Computed values

According to r2SCAN, Hg<sub>3</sub>SeTe<sub>2</sub> (010) (Imm2) (6.8-Å-thick slab) has a specific surface energy of 0.17 J m⁻². According to HSE06, Sr4Ir2CdIn3 (Cm) has an average volume per atom of 29.1 Å³/atom. According to r2SCAN, a neutral Mg-on-Nb antisite (site 2 of 2) in MgZrNb2O8 (C2) (24-atom cell, from the pure elements) has an energy of formation of 8.30 eV. According to r2SCAN, Ca2Ir2GaAl (C2/c) has a D(E) averaged from about 0.4 eV below to about 0.4 eV above E<sub>F</sub> of 0.384 states/eV per atom. According to PBEsol+DMFT, TaV4S8 (C2/m) has a largest local d moment surviving at long times in the paramagnet of 1.567 Bohr magnetons, a max. instantaneous d moment of 2.251 Bohr magnetons and an effective mass enhancement of 3.464. According to HSE06, P substituting for N in CsBiN (C2/m) (1 in 8) (remark: doubtful: it includes the strain energy of another functional's geometry) has a substitutional energy of 0.45 eV. At the optB86b-vdW level, WFe<sub>2</sub>Ni (100) (I-4m2) (3.6-Å-thick slab) shows an E<sub>vac</sub> − E<sub>F</sub> of 4.75 eV. At the r2SCAN+rVV10 level, Pd<sub>6</sub>Cu<sub>2</sub>B (Fm-3m) (remark: doubtful) shows a D(E) averaged from about 0.4 eV below to about 0.4 eV above E<sub>F</sub> of 0.533 states/eV per atom. At the HSE06 level, Cd<sub>5</sub>HgTe<sub>6</sub> (R3) shows a calculated widest band gap in the vicinity of the Fermi level of 1.232 eV and a calculated energy gap between occupied and unoccupied states of 1.232 eV. At the PET-OMAD-S (machine-learned potential) level, Ir<sub>3</sub>PtB<sub>8</sub> (Fmm2) shows a v<sub>t</sub> (polycrystal) of 2.343 km/s and an elastic-constant Debye temperature T<sub>D</sub> of 372.7 K. According to HSE06, PdTl<sub>2</sub>F<sub>6</sub> (10-11) (P-3m1) (10.4-Å-thick slab) has an ionisation energy of 8.52 eV. At the BEEF-vdW level, a neutral Ne interstitial in IrZnIn2 (P63/mmc) (32-atom cell) shows a D(E) averaged from about 0.4 eV below to about 0.4 eV above E<sub>F</sub> of 0.238 states/eV per atom.